First-principles data

a mean-field microkinetic model on RPBE//rev-vdW-DF2 (worse than guessing on published processes) run on thermally activated ALD of Mo on molybdenum (110) with a MoO₂(2,4-pentanedionate)2 half-cycle followed by the CH₃OH half-cycle, doses: 10 Pa for 2 s then 100 Pa for 10 s, with 5 s purges, acac: acetylacetonate (remark: this model missed its lab check; the model has no sink for the precursor's carbon, so any that stays limits growth; no growth of Mo, with solid Mo2C favoured; that may be false, as this functional puts deposition too far uphill) finished: net GPC (Mo, 300 °C) = 0.00 atoms/nm², net GPC (Mo, 400 °C) = 0.00 atoms/nm²